Simulation summary

A surface Cu atom (bonded to 9 Cu, and to Zr of the adsorbate; 0.1 Å above the adsorbate-free surface's top heavy atom) beside intact adsorbed Zr(NEtMe)4 on clean (111) surface of copper (surface concentration Γ = 0.67 nm⁻²) was studied in PBEsol ΔSCF on r2SCAN+rVV10 geometries (remark: its lab check passed, but had no case like this), where its Cu 2p3/2 binding energy (referenced to the Fermi level, calibrated to one measured line) equals 932.61 eV and its binding energy offset of the copper 2p3/2 photoemission peak from the substrate's own peak equals -0.20 eV.